Computed values

Q: What does LAK on r2SCAN geometries give for an O vacancy holding one H (charge 0; as H on metal; the missing O was bonded to 1 Ga and 3 Zn; nearest metals Zn at 1.8 Å, Ga at 1.9 Å, Zn at 1.9 Å, Zn at 2.0 Å and Zn at 3.7 Å) in amorphous Ga-Zn oxide (Ga:Zn = 1:1) (remark: not checked against measurements; a learned potential made the glass; it may ionize in a larger cell; this form is never the stable one in HSE06)?
A: The standard deviation of the whole ESR pattern from In, Ga and H hyperfine splittings is 4.2 mT, the standard deviation of the whole ESR pattern from In, Ga and H hyperfine splittings (without the nucleus that adds most) is 3.0 mT and the participation ratio of the spin (as a share of a cell of about 160 atoms) is 0.045.